Relaxed structures from a DFT study of an adlayer of atomic N on Ir(100)

They can include metastable forms and reference structures, such as a clean host or a free molecule. Learned potentials proposed many of the starting structures, and made any amorphous part.

A slab (Ir80N8), relaxed in rev-vdW-DF2 with the first 48 atoms held:
88
Lattice="10.9144 0 0 0 10.9144 0 0 0 22.5" pbc="T T F"
Ir 0 0 6
Ir 2.729 0 6
Ir 5.457 0 6
Ir 8.186 0 6
Ir 0 2.729 6
Ir 2.729 2.729 6
Ir 5.457 2.729 6
Ir 8.186 2.729 6
Ir 0 5.457 6
Ir 2.729 5.457 6
Ir 5.457 5.457 6
Ir 8.186 5.457 6
Ir 0 8.186 6
Ir 2.729 8.186 6
Ir 5.457 8.186 6
Ir 8.186 8.186 6
Ir 1.364 1.364 7.929
Ir 4.093 1.364 7.929
Ir 6.822 1.364 7.929
Ir 9.55 1.364 7.929
Ir 1.364 4.093 7.929
Ir 4.093 4.093 7.929
Ir 6.822 4.093 7.929
Ir 9.55 4.093 7.929
Ir 1.364 6.822 7.929
Ir 4.093 6.822 7.929
Ir 6.822 6.822 7.929
Ir 9.55 6.822 7.929
Ir 1.364 9.55 7.929
Ir 4.093 9.55 7.929
Ir 6.822 9.55 7.929
Ir 9.55 9.55 7.929
Ir 0 0 9.859
Ir 2.729 0 9.859
Ir 5.457 0 9.859
Ir 8.186 0 9.859
Ir 0 2.729 9.859
Ir 2.729 2.729 9.859
Ir 5.457 2.729 9.859
Ir 8.186 2.729 9.859
Ir 0 5.457 9.859
Ir 2.729 5.457 9.859
Ir 5.457 5.457 9.859
Ir 8.186 5.457 9.859
Ir 0 8.186 9.859
Ir 2.729 8.186 9.859
Ir 5.457 8.186 9.859
Ir 8.186 8.186 9.859
Ir 4.111 1.383 11.746
Ir 9.569 1.382 11.746
Ir 1.346 4.111 11.746
Ir 6.803 4.111 11.746
Ir 4.111 6.84 11.746
Ir 9.569 6.84 11.746
Ir 1.346 9.568 11.746
Ir 6.803 9.568 11.746
Ir 1.372 1.355 11.803
Ir 6.829 1.354 11.803
Ir 4.085 4.083 11.803
Ir 9.543 4.083 11.803
Ir 1.372 6.812 11.803
Ir 6.829 6.812 11.803
Ir 4.085 9.541 11.803
Ir 9.542 9.54 11.803
Ir 2.91 0.181 13.72
Ir 8.367 0.181 13.72
Ir 2.548 2.91 13.721
Ir 8.005 2.909 13.72
Ir 2.91 5.638 13.72
Ir 8.367 5.639 13.72
Ir 2.546 8.367 13.72
Ir 8.004 8.367 13.72
Ir 5.223 2.572 13.898
Ir 10.68 2.571 13.898
Ir 0.235 5.299 13.898
Ir 5.692 5.3 13.898
Ir 5.22 8.029 13.899
Ir 10.678 8.029 13.899
Ir 0.235 10.758 13.897
Ir 5.692 10.758 13.897
N 4.362 0.996 14.745
N 9.821 0.995 14.744
N 1.095 3.723 14.744
N 6.551 3.725 14.744
N 4.363 6.452 14.745
N 9.821 6.452 14.744
N 1.093 9.181 14.744
N 6.55 9.182 14.744

A slab (Ir80N8), relaxed in rev-vdW-DF2 with the first 48 atoms held:
88
Lattice="10.9144 0 0 0 10.9144 0 0 0 22.5" pbc="T T F"
Ir 0 0 6
Ir 2.729 0 6
Ir 5.457 0 6
Ir 8.186 0 6
Ir 0 2.729 6
Ir 2.729 2.729 6
Ir 5.457 2.729 6
Ir 8.186 2.729 6
Ir 0 5.457 6
Ir 2.729 5.457 6
Ir 5.457 5.457 6
Ir 8.186 5.457 6
Ir 0 8.186 6
Ir 2.729 8.186 6
Ir 5.457 8.186 6
Ir 8.186 8.186 6
Ir 1.364 1.364 7.929
Ir 4.093 1.364 7.929
Ir 6.822 1.364 7.929
Ir 9.55 1.364 7.929
Ir 1.364 4.093 7.929
Ir 4.093 4.093 7.929
Ir 6.822 4.093 7.929
Ir 9.55 4.093 7.929
Ir 1.364 6.822 7.929
Ir 4.093 6.822 7.929
Ir 6.822 6.822 7.929
Ir 9.55 6.822 7.929
Ir 1.364 9.55 7.929
Ir 4.093 9.55 7.929
Ir 6.822 9.55 7.929
Ir 9.55 9.55 7.929
Ir 0 0 9.859
Ir 2.729 0 9.859
Ir 5.457 0 9.859
Ir 8.186 0 9.859
Ir 0 2.729 9.859
Ir 2.729 2.729 9.859
Ir 5.457 2.729 9.859
Ir 8.186 2.729 9.859
Ir 0 5.457 9.859
Ir 2.729 5.457 9.859
Ir 5.457 5.457 9.859
Ir 8.186 5.457 9.859
Ir 0 8.186 9.859
Ir 2.729 8.186 9.859
Ir 5.457 8.186 9.859
Ir 8.186 8.186 9.859
Ir 4.092 1.374 11.74
Ir 9.54 1.377 11.745
Ir 6.831 4.113 11.743
Ir 4.078 6.837 11.748
Ir 6.84 9.567 11.747
Ir 1.354 1.366 11.814
Ir 6.822 1.355 11.802
Ir 1.394 4.1 11.751
Ir 4.096 4.09 11.808
Ir 9.548 4.088 11.787
Ir 1.35 6.82 11.789
Ir 6.816 6.814 11.801
Ir 9.543 6.823 11.758
Ir 4.1 9.54 11.803
Ir 9.56 9.535 11.806
Ir 1.379 9.576 11.752
Ir 5.271 0.184 13.717
Ir 10.737 0.187 13.726
Ir 2.919 2.554 13.723
Ir 0.174 2.899 13.718
Ir 5.637 2.915 13.719
Ir 5.285 5.638 13.721
Ir 0.167 8.357 13.724
Ir 5.635 8.365 13.72
Ir 8.397 2.567 13.883
Ir 2.553 5.279 13.884
Ir 7.989 5.303 13.884
Ir 10.759 5.667 13.892
Ir 2.956 8.029 13.89
Ir 8.41 8.036 13.904
Ir 2.505 10.734 13.901
Ir 7.96 10.758 13.893
N 9.277 1.01 14.743
N 3.805 1.071 14.679
N 7.087 3.747 14.732
N 1.029 4.343 14.723
N 1.622 9.179 14.745
N 7.08 9.195 14.739
N 3.843 6.474 14.752
N 9.222 6.485 14.813

A slab (Ir80N8), relaxed in rev-vdW-DF2 with the first 48 atoms held:
88
Lattice="10.9144 0 0 0 10.9144 0 0 0 22.5" pbc="T T F"
Ir 0 0 6
Ir 2.729 0 6
Ir 5.457 0 6
Ir 8.186 0 6
Ir 0 2.729 6
Ir 2.729 2.729 6
Ir 5.457 2.729 6
Ir 8.186 2.729 6
Ir 0 5.457 6
Ir 2.729 5.457 6
Ir 5.457 5.457 6
Ir 8.186 5.457 6
Ir 0 8.186 6
Ir 2.729 8.186 6
Ir 5.457 8.186 6
Ir 8.186 8.186 6
Ir 1.364 1.364 7.929
Ir 4.093 1.364 7.929
Ir 6.822 1.364 7.929
Ir 9.55 1.364 7.929
Ir 1.364 4.093 7.929
Ir 4.093 4.093 7.929
Ir 6.822 4.093 7.929
Ir 9.55 4.093 7.929
Ir 1.364 6.822 7.929
Ir 4.093 6.822 7.929
Ir 6.822 6.822 7.929
Ir 9.55 6.822 7.929
Ir 1.364 9.55 7.929
Ir 4.093 9.55 7.929
Ir 6.822 9.55 7.929
Ir 9.55 9.55 7.929
Ir 0 0 9.859
Ir 2.729 0 9.859
Ir 5.457 0 9.859
Ir 8.186 0 9.859
Ir 0 2.729 9.859
Ir 2.729 2.729 9.859
Ir 5.457 2.729 9.859
Ir 8.186 2.729 9.859
Ir 0 5.457 9.859
Ir 2.729 5.457 9.859
Ir 5.457 5.457 9.859
Ir 8.186 5.457 9.859
Ir 0 8.186 9.859
Ir 2.729 8.186 9.859
Ir 5.457 8.186 9.859
Ir 8.186 8.186 9.859
Ir 4.085 4.071 11.748
Ir 6.8 6.817 11.749
Ir 9.58 9.55 11.719
Ir 4.085 1.332 11.813
Ir 1.397 1.359 11.775
Ir 6.825 1.352 11.842
Ir 9.562 1.355 11.82
Ir 1.327 4.104 11.771
Ir 6.818 4.103 11.806
Ir 9.505 4.098 11.776
Ir 1.366 6.839 11.757
Ir 4.085 6.814 11.774
Ir 9.553 6.827 11.795
Ir 6.839 9.548 11.773
Ir 1.371 9.569 11.799
Ir 4.125 9.567 11.768
Ir 5.489 2.702 13.625
Ir 0.004 2.694 13.697
Ir 8.214 2.797 13.665
Ir 5.271 5.345 13.711
Ir 10.832 5.378 13.691
Ir 8.055 5.513 13.721
Ir 2.826 8.304 13.668
Ir 8.254 8.268 13.731
Ir 2.821 2.874 13.827
Ir 0.13 8.116 13.799
Ir 2.564 5.652 13.895
Ir 5.609 8.086 13.871
Ir 1.506 0.138 14.121
Ir 6.931 10.736 14.089
Ir 9.569 10.686 14.071
Ir 4.127 10.785 14.179
N 8.303 1.115 14.644
N 5.522 1.063 14.673
N 3.811 4.408 14.717
N 7.151 6.996 14.688
N 1.408 1.952 14.809
N 0.991 6.558 14.763
N 0.215 9.827 14.821
N 4.185 8.984 14.873

A slab (Ir80N8), relaxed in rev-vdW-DF2 with the first 48 atoms held:
88
Lattice="10.9144 0 0 0 10.9144 0 0 0 22.5" pbc="T T F"
Ir 0 0 6
Ir 2.729 0 6
Ir 5.457 0 6
Ir 8.186 0 6
Ir 0 2.729 6
Ir 2.729 2.729 6
Ir 5.457 2.729 6
Ir 8.186 2.729 6
Ir 0 5.457 6
Ir 2.729 5.457 6
Ir 5.457 5.457 6
Ir 8.186 5.457 6
Ir 0 8.186 6
Ir 2.729 8.186 6
Ir 5.457 8.186 6
Ir 8.186 8.186 6
Ir 1.364 1.364 7.929
Ir 4.093 1.364 7.929
Ir 6.822 1.364 7.929
Ir 9.55 1.364 7.929
Ir 1.364 4.093 7.929
Ir 4.093 4.093 7.929
Ir 6.822 4.093 7.929
Ir 9.55 4.093 7.929
Ir 1.364 6.822 7.929
Ir 4.093 6.822 7.929
Ir 6.822 6.822 7.929
Ir 9.55 6.822 7.929
Ir 1.364 9.55 7.929
Ir 4.093 9.55 7.929
Ir 6.822 9.55 7.929
Ir 9.55 9.55 7.929
Ir 0 0 9.859
Ir 2.729 0 9.859
Ir 5.457 0 9.859
Ir 8.186 0 9.859
Ir 0 2.729 9.859
Ir 2.729 2.729 9.859
Ir 5.457 2.729 9.859
Ir 8.186 2.729 9.859
Ir 0 5.457 9.859
Ir 2.729 5.457 9.859
Ir 5.457 5.457 9.859
Ir 8.186 5.457 9.859
Ir 0 8.186 9.859
Ir 2.729 8.186 9.859
Ir 5.457 8.186 9.859
Ir 8.186 8.186 9.859
Ir 4.09 6.824 11.741
Ir 9.541 6.829 11.743
Ir 1.354 9.548 11.745
Ir 6.807 9.557 11.744
Ir 1.365 1.37 11.791
Ir 4.09 1.365 11.757
Ir 6.824 1.37 11.778
Ir 9.559 1.353 11.758
Ir 1.356 4.115 11.754
Ir 4.089 4.075 11.807
Ir 6.818 4.104 11.758
Ir 9.536 4.082 11.792
Ir 1.371 6.818 11.807
Ir 6.829 6.818 11.809
Ir 4.105 9.552 11.801
Ir 9.556 9.558 11.812
Ir 2.572 2.894 13.724
Ir 2.906 5.645 13.72
Ir 8.356 5.63 13.721
Ir 5.28 8.011 13.717
Ir 10.732 7.997 13.722
Ir 2.546 8.369 13.718
Ir 8.006 8.364 13.72
Ir 0.17 10.748 13.721
Ir 2.901 0.198 13.889
Ir 8.373 0.163 13.889
Ir 5.27 2.587 13.893
Ir 10.759 2.565 13.88
Ir 8.043 2.906 13.886
Ir 0.216 5.287 13.887
Ir 5.667 5.295 13.895
Ir 5.613 10.728 13.877
N 1.136 3.761 14.748
N 9.823 6.537 14.677
N 4.368 6.551 14.676
N 1.634 9.822 14.672
N 7.146 9.804 14.732
N 4.424 1.047 14.802
N 9.253 1.675 14.792
N 6.523 3.769 14.795

A slab (Ir80N10), relaxed in rev-vdW-DF2 with the first 48 atoms held:
90
Lattice="10.9144 0 0 0 10.9144 0 0 0 22.5" pbc="T T F"
Ir 0 0 6
Ir 2.729 0 6
Ir 5.457 0 6
Ir 8.186 0 6
Ir 0 2.729 6
Ir 2.729 2.729 6
Ir 5.457 2.729 6
Ir 8.186 2.729 6
Ir 0 5.457 6
Ir 2.729 5.457 6
Ir 5.457 5.457 6
Ir 8.186 5.457 6
Ir 0 8.186 6
Ir 2.729 8.186 6
Ir 5.457 8.186 6
Ir 8.186 8.186 6
Ir 1.364 1.364 7.929
Ir 4.093 1.364 7.929
Ir 6.822 1.364 7.929
Ir 9.55 1.364 7.929
Ir 1.364 4.093 7.929
Ir 4.093 4.093 7.929
Ir 6.822 4.093 7.929
Ir 9.55 4.093 7.929
Ir 1.364 6.822 7.929
Ir 4.093 6.822 7.929
Ir 6.822 6.822 7.929
Ir 9.55 6.822 7.929
Ir 1.364 9.55 7.929
Ir 4.093 9.55 7.929
Ir 6.822 9.55 7.929
Ir 9.55 9.55 7.929
Ir 0 0 9.859
Ir 2.729 0 9.859
Ir 5.457 0 9.859
Ir 8.186 0 9.859
Ir 0 2.729 9.859
Ir 2.729 2.729 9.859
Ir 5.457 2.729 9.859
Ir 8.186 2.729 9.859
Ir 0 5.457 9.859
Ir 2.729 5.457 9.859
Ir 5.457 5.457 9.859
Ir 8.186 5.457 9.859
Ir 0 8.186 9.859
Ir 2.729 8.186 9.859
Ir 5.457 8.186 9.859
Ir 8.186 8.186 9.859
Ir 4.086 1.371 11.739
Ir 9.55 1.354 11.719
Ir 9.56 4.088 11.744
Ir 9.56 6.824 11.713
Ir 6.828 9.553 11.738
Ir 1.336 1.382 11.796
Ir 6.801 1.36 11.826
Ir 1.365 4.098 11.812
Ir 4.115 4.093 11.806
Ir 6.801 4.087 11.751
Ir 1.354 6.814 11.809
Ir 4.112 6.806 11.82
Ir 6.842 6.824 11.752
Ir 1.339 9.54 11.785
Ir 4.12 9.555 11.802
Ir 9.572 9.552 11.796
Ir 2.632 0.035 13.669
Ir 2.778 2.713 13.732
Ir 8.223 2.726 13.671
Ir 2.757 5.478 13.73
Ir 8.151 5.495 13.706
Ir 2.625 8.183 13.734
Ir 8.141 8.183 13.697
Ir 8.271 0.037 13.775
Ir 5.219 1.218 14.084
Ir 10.696 1.461 14.075
Ir 10.681 4.136 14.087
Ir 5.707 6.823 14.057
Ir 10.676 6.791 14.064
Ir 5.739 9.456 14.093
Ir 5.701 3.986 14.206
Ir 0.073 9.591 14.229
N 1.066 2.768 14.615
N 4.452 5.444 14.637
N 4.407 8.174 14.599
N 1.049 5.503 14.677
N 6.584 0.118 14.811
N 4.358 2.711 14.91
N 7.498 4.069 14.89
N 9.713 8.222 14.889
N 1.88 9.636 14.871
N 9.813 0.067 15.037

A slab (Ir80N10), relaxed in rev-vdW-DF2 with the first 48 atoms held:
90
Lattice="10.9144 0 0 0 10.9144 0 0 0 22.5" pbc="T T F"
Ir 0 0 6
Ir 2.729 0 6
Ir 5.457 0 6
Ir 8.186 0 6
Ir 0 2.729 6
Ir 2.729 2.729 6
Ir 5.457 2.729 6
Ir 8.186 2.729 6
Ir 0 5.457 6
Ir 2.729 5.457 6
Ir 5.457 5.457 6
Ir 8.186 5.457 6
Ir 0 8.186 6
Ir 2.729 8.186 6
Ir 5.457 8.186 6
Ir 8.186 8.186 6
Ir 1.364 1.364 7.929
Ir 4.093 1.364 7.929
Ir 6.822 1.364 7.929
Ir 9.55 1.364 7.929
Ir 1.364 4.093 7.929
Ir 4.093 4.093 7.929
Ir 6.822 4.093 7.929
Ir 9.55 4.093 7.929
Ir 1.364 6.822 7.929
Ir 4.093 6.822 7.929
Ir 6.822 6.822 7.929
Ir 9.55 6.822 7.929
Ir 1.364 9.55 7.929
Ir 4.093 9.55 7.929
Ir 6.822 9.55 7.929
Ir 9.55 9.55 7.929
Ir 0 0 9.859
Ir 2.729 0 9.859
Ir 5.457 0 9.859
Ir 8.186 0 9.859
Ir 0 2.729 9.859
Ir 2.729 2.729 9.859
Ir 5.457 2.729 9.859
Ir 8.186 2.729 9.859
Ir 0 5.457 9.859
Ir 2.729 5.457 9.859
Ir 5.457 5.457 9.859
Ir 8.186 5.457 9.859
Ir 0 8.186 9.859
Ir 2.729 8.186 9.859
Ir 5.457 8.186 9.859
Ir 8.186 8.186 9.859
Ir 4.092 4.084 11.741
Ir 9.536 4.092 11.733
Ir 6.801 6.832 11.739
Ir 1.416 1.349 11.777
Ir 4.111 1.327 11.775
Ir 6.854 1.35 11.792
Ir 9.544 1.362 11.775
Ir 1.339 4.119 11.796
Ir 6.817 4.113 11.789
Ir 1.348 6.824 11.753
Ir 4.071 6.805 11.806
Ir 9.519 6.805 11.796
Ir 1.372 9.562 11.756
Ir 4.129 9.564 11.762
Ir 6.819 9.573 11.777
Ir 9.59 9.551 11.758
Ir 5.521 2.683 13.628
Ir 0.058 2.563 13.687
Ir 2.795 8.341 13.662
Ir 8.35 8.382 13.723
Ir 2.868 2.668 13.803
Ir 8.281 2.881 13.793
Ir 0.082 8.016 13.808
Ir 5.109 5.201 13.942
Ir 10.61 5.17 13.905
Ir 2.442 5.735 13.895
Ir 5.618 8.152 13.941
Ir 7.833 5.786 13.95
Ir 9.654 10.873 14.044
Ir 1.479 10.893 14.084
Ir 4.128 10.87 14.139
Ir 6.929 10.893 14.199
N 3.493 4.33 14.674
N 8.982 4.453 14.725
N 0.84 6.484 14.743
N 5.476 1.152 14.803
N 8.358 1.184 14.788
N 1.439 1.793 14.799
N 6.219 6.461 14.83
N 0.123 9.74 14.781
N 4.107 9.081 14.857
N 7.06 9.134 14.943

A slab (Ir80N10), relaxed in rev-vdW-DF2 with the first 48 atoms held:
90
Lattice="10.9144 0 0 0 10.9144 0 0 0 22.5" pbc="T T F"
Ir 0 0 6
Ir 2.729 0 6
Ir 5.457 0 6
Ir 8.186 0 6
Ir 0 2.729 6
Ir 2.729 2.729 6
Ir 5.457 2.729 6
Ir 8.186 2.729 6
Ir 0 5.457 6
Ir 2.729 5.457 6
Ir 5.457 5.457 6
Ir 8.186 5.457 6
Ir 0 8.186 6
Ir 2.729 8.186 6
Ir 5.457 8.186 6
Ir 8.186 8.186 6
Ir 1.364 1.364 7.929
Ir 4.093 1.364 7.929
Ir 6.822 1.364 7.929
Ir 9.55 1.364 7.929
Ir 1.364 4.093 7.929
Ir 4.093 4.093 7.929
Ir 6.822 4.093 7.929
Ir 9.55 4.093 7.929
Ir 1.364 6.822 7.929
Ir 4.093 6.822 7.929
Ir 6.822 6.822 7.929
Ir 9.55 6.822 7.929
Ir 1.364 9.55 7.929
Ir 4.093 9.55 7.929
Ir 6.822 9.55 7.929
Ir 9.55 9.55 7.929
Ir 0 0 9.859
Ir 2.729 0 9.859
Ir 5.457 0 9.859
Ir 8.186 0 9.859
Ir 0 2.729 9.859
Ir 2.729 2.729 9.859
Ir 5.457 2.729 9.859
Ir 8.186 2.729 9.859
Ir 0 5.457 9.859
Ir 2.729 5.457 9.859
Ir 5.457 5.457 9.859
Ir 8.186 5.457 9.859
Ir 0 8.186 9.859
Ir 2.729 8.186 9.859
Ir 5.457 8.186 9.859
Ir 8.186 8.186 9.859
Ir 4.097 1.375 11.722
Ir 9.554 1.354 11.722
Ir 9.567 4.093 11.745
Ir 4.097 6.811 11.722
Ir 9.554 6.832 11.722
Ir 4.11 9.55 11.745
Ir 1.358 1.377 11.816
Ir 6.815 1.351 11.816
Ir 1.383 4.093 11.833
Ir 4.129 4.093 11.793
Ir 6.801 4.093 11.765
Ir 1.358 6.809 11.816
Ir 6.815 6.834 11.816
Ir 9.587 9.55 11.793
Ir 1.344 9.55 11.766
Ir 6.84 9.55 11.832
Ir 2.727 0.01 13.673
Ir 8.293 0.015 13.749
Ir 2.835 2.713 13.749
Ir 8.182 2.718 13.673
Ir 2.835 5.473 13.749
Ir 8.183 5.467 13.673
Ir 2.726 8.175 13.673
Ir 8.293 8.17 13.749
Ir 5.268 1.282 14.059
Ir 10.724 1.445 14.059
Ir 10.703 4.092 14.096
Ir 10.723 6.74 14.059
Ir 5.268 6.902 14.059
Ir 5.247 9.55 14.096
Ir 5.711 4.094 14.241
Ir 0.253 9.549 14.242
N 1.109 2.742 14.61
N 1.109 5.443 14.61
N 6.567 8.199 14.611
N 6.567 10.9 14.611
N 4.421 2.747 14.933
N 7.506 4.092 14.902
N 4.42 5.439 14.935
N 9.878 8.204 14.937
N 2.049 9.55 14.901
N 9.878 10.896 14.936

A slab (Ir80N10), relaxed in rev-vdW-DF2 with the first 48 atoms held:
90
Lattice="10.9144 0 0 0 10.9144 0 0 0 22.5" pbc="T T F"
Ir 0 0 6
Ir 2.729 0 6
Ir 5.457 0 6
Ir 8.186 0 6
Ir 0 2.729 6
Ir 2.729 2.729 6
Ir 5.457 2.729 6
Ir 8.186 2.729 6
Ir 0 5.457 6
Ir 2.729 5.457 6
Ir 5.457 5.457 6
Ir 8.186 5.457 6
Ir 0 8.186 6
Ir 2.729 8.186 6
Ir 5.457 8.186 6
Ir 8.186 8.186 6
Ir 1.364 1.364 7.929
Ir 4.093 1.364 7.929
Ir 6.822 1.364 7.929
Ir 9.55 1.364 7.929
Ir 1.364 4.093 7.929
Ir 4.093 4.093 7.929
Ir 6.822 4.093 7.929
Ir 9.55 4.093 7.929
Ir 1.364 6.822 7.929
Ir 4.093 6.822 7.929
Ir 6.822 6.822 7.929
Ir 9.55 6.822 7.929
Ir 1.364 9.55 7.929
Ir 4.093 9.55 7.929
Ir 6.822 9.55 7.929
Ir 9.55 9.55 7.929
Ir 0 0 9.859
Ir 2.729 0 9.859
Ir 5.457 0 9.859
Ir 8.186 0 9.859
Ir 0 2.729 9.859
Ir 2.729 2.729 9.859
Ir 5.457 2.729 9.859
Ir 8.186 2.729 9.859
Ir 0 5.457 9.859
Ir 2.729 5.457 9.859
Ir 5.457 5.457 9.859
Ir 8.186 5.457 9.859
Ir 0 8.186 9.859
Ir 2.729 8.186 9.859
Ir 5.457 8.186 9.859
Ir 8.186 8.186 9.859
Ir 1.353 4.089 11.721
Ir 4.093 4.077 11.745
Ir 6.832 4.088 11.723
Ir 1.375 9.547 11.721
Ir 6.811 9.545 11.723
Ir 9.55 9.534 11.745
Ir 4.093 1.345 11.833
Ir 1.376 1.371 11.817
Ir 6.808 1.37 11.815
Ir 9.55 1.384 11.765
Ir 9.55 4.056 11.792
Ir 1.353 6.828 11.817
Ir 4.093 6.841 11.765
Ir 6.835 6.827 11.815
Ir 9.55 6.803 11.833
Ir 4.092 9.514 11.793
Ir 8.175 0.006 13.673
Ir 8.17 5.346 13.748
Ir 0.015 5.354 13.749
Ir 2.719 5.454 13.675
Ir 5.468 5.465 13.673
Ir 2.713 10.81 13.749
Ir 5.472 10.804 13.749
Ir 0.009 10.913 13.674
Ir 1.449 2.924 14.059
Ir 4.097 2.939 14.095
Ir 6.745 2.912 14.059
Ir 1.277 8.383 14.06
Ir 6.896 8.367 14.059
Ir 9.543 8.397 14.096
Ir 9.559 2.474 14.242
Ir 4.08 7.932 14.24
N 2.744 1.623 14.61
N 5.444 1.617 14.612
N 8.197 7.073 14.611
N 10.898 7.08 14.609
N 9.552 0.678 14.903
N 8.208 3.761 14.933
N 10.899 3.769 14.937
N 4.09 6.138 14.901
N 2.741 9.227 14.939
N 5.434 9.219 14.931

A slab (Ir80N12), relaxed in rev-vdW-DF2 with the first 48 atoms held:
92
Lattice="10.9144 0 0 0 10.9144 0 0 0 22.5" pbc="T T F"
Ir 0 0 6
Ir 2.729 0 6
Ir 5.457 0 6
Ir 8.186 0 6
Ir 0 2.729 6
Ir 2.729 2.729 6
Ir 5.457 2.729 6
Ir 8.186 2.729 6
Ir 0 5.457 6
Ir 2.729 5.457 6
Ir 5.457 5.457 6
Ir 8.186 5.457 6
Ir 0 8.186 6
Ir 2.729 8.186 6
Ir 5.457 8.186 6
Ir 8.186 8.186 6
Ir 1.364 1.364 7.929
Ir 4.093 1.364 7.929
Ir 6.822 1.364 7.929
Ir 9.55 1.364 7.929
Ir 1.364 4.093 7.929
Ir 4.093 4.093 7.929
Ir 6.822 4.093 7.929
Ir 9.55 4.093 7.929
Ir 1.364 6.822 7.929
Ir 4.093 6.822 7.929
Ir 6.822 6.822 7.929
Ir 9.55 6.822 7.929
Ir 1.364 9.55 7.929
Ir 4.093 9.55 7.929
Ir 6.822 9.55 7.929
Ir 9.55 9.55 7.929
Ir 0 0 9.859
Ir 2.729 0 9.859
Ir 5.457 0 9.859
Ir 8.186 0 9.859
Ir 0 2.729 9.859
Ir 2.729 2.729 9.859
Ir 5.457 2.729 9.859
Ir 8.186 2.729 9.859
Ir 0 5.457 9.859
Ir 2.729 5.457 9.859
Ir 5.457 5.457 9.859
Ir 8.186 5.457 9.859
Ir 0 8.186 9.859
Ir 2.729 8.186 9.859
Ir 5.457 8.186 9.859
Ir 8.186 8.186 9.859
Ir 9.55 1.35 11.715
Ir 6.828 1.377 11.749
Ir 6.808 4.104 11.741
Ir 9.549 4.092 11.745
Ir 9.561 6.825 11.719
Ir 1.345 1.373 11.778
Ir 4.106 1.371 11.806
Ir 1.353 4.096 11.8
Ir 4.112 4.092 11.821
Ir 1.358 6.817 11.783
Ir 4.103 6.809 11.799
Ir 6.819 6.819 11.763
Ir 4.095 9.547 11.795
Ir 6.824 9.536 11.76
Ir 1.324 9.553 11.771
Ir 9.558 9.559 11.77
Ir 2.577 0.035 13.745
Ir 2.722 2.711 13.725
Ir 8.21 2.702 13.678
Ir 2.742 5.472 13.728
Ir 8.075 0.015 13.764
Ir 8.208 5.46 13.794
Ir 2.581 8.156 13.755
Ir 8.14 8.237 13.751
Ir 10.693 1.462 14.041
Ir 10.684 4.138 14.084
Ir 10.771 6.824 14.066
Ir 10.879 9.596 14.144
Ir 5.681 1.349 14.156
Ir 5.729 4.062 14.196
Ir 5.658 6.813 14.171
Ir 5.668 9.564 14.165
N 4.273 0.022 14.597
N 4.353 8.199 14.576
N 4.397 2.706 14.671
N 1.032 2.754 14.689
N 4.387 5.425 14.698
N 1.057 5.477 14.715
N 9.744 0.083 14.931
N 1.728 9.561 14.85
N 7.506 3.989 14.955
N 7.408 6.849 14.951
N 9.786 8.189 14.95
N 6.724 0.016 15.2

A slab (Ir80N12), relaxed in rev-vdW-DF2 with the first 48 atoms held:
92
Lattice="10.9144 0 0 0 10.9144 0 0 0 22.5" pbc="T T F"
Ir 0 0 6
Ir 2.729 0 6
Ir 5.457 0 6
Ir 8.186 0 6
Ir 0 2.729 6
Ir 2.729 2.729 6
Ir 5.457 2.729 6
Ir 8.186 2.729 6
Ir 0 5.457 6
Ir 2.729 5.457 6
Ir 5.457 5.457 6
Ir 8.186 5.457 6
Ir 0 8.186 6
Ir 2.729 8.186 6
Ir 5.457 8.186 6
Ir 8.186 8.186 6
Ir 1.364 1.364 7.929
Ir 4.093 1.364 7.929
Ir 6.822 1.364 7.929
Ir 9.55 1.364 7.929
Ir 1.364 4.093 7.929
Ir 4.093 4.093 7.929
Ir 6.822 4.093 7.929
Ir 9.55 4.093 7.929
Ir 1.364 6.822 7.929
Ir 4.093 6.822 7.929
Ir 6.822 6.822 7.929
Ir 9.55 6.822 7.929
Ir 1.364 9.55 7.929
Ir 4.093 9.55 7.929
Ir 6.822 9.55 7.929
Ir 9.55 9.55 7.929
Ir 0 0 9.859
Ir 2.729 0 9.859
Ir 5.457 0 9.859
Ir 8.186 0 9.859
Ir 0 2.729 9.859
Ir 2.729 2.729 9.859
Ir 5.457 2.729 9.859
Ir 8.186 2.729 9.859
Ir 0 5.457 9.859
Ir 2.729 5.457 9.859
Ir 5.457 5.457 9.859
Ir 8.186 5.457 9.859
Ir 0 8.186 9.859
Ir 2.729 8.186 9.859
Ir 5.457 8.186 9.859
Ir 8.186 8.186 9.859
Ir 1.367 1.343 11.743
Ir 9.55 1.372 11.739
Ir 4.09 9.552 11.744
Ir 6.824 9.553 11.728
Ir 4.099 1.377 11.751
Ir 6.815 1.367 11.76
Ir 1.358 4.091 11.806
Ir 4.1 4.087 11.782
Ir 6.83 4.085 11.792
Ir 9.547 4.07 11.81
Ir 1.362 6.841 11.761
Ir 4.092 6.848 11.758
Ir 6.824 6.837 11.795
Ir 9.554 6.838 11.812
Ir 1.369 9.536 11.753
Ir 9.549 9.562 11.752
Ir 8.175 5.43 13.72
Ir 0.011 5.452 13.704
Ir 2.706 0.011 13.781
Ir 5.435 0.042 13.802
Ir 8.198 0.023 13.773
Ir 2.715 5.612 13.751
Ir 5.478 5.58 13.781
Ir 0.007 10.867 13.755
Ir 1.399 2.533 14.032
Ir 4.09 2.578 14.142
Ir 1.411 8.205 14.091
Ir 4.088 8.294 14.076
Ir 6.856 8.363 14.072
Ir 9.533 8.401 14.081
Ir 6.852 2.545 14.173
Ir 9.6 2.462 14.196
N 2.692 3.863 14.59
N 5.494 3.862 14.644
N 0.044 3.784 14.659
N 8.243 3.799 14.723
N 8.176 7.121 14.683
N 10.877 7.115 14.702
N 4.091 6.522 14.803
N 1.393 9.957 14.844
N 9.61 0.732 15.022
N 4.007 0.847 14.985
N 6.849 0.809 14.996
N 5.466 9.237 15.009
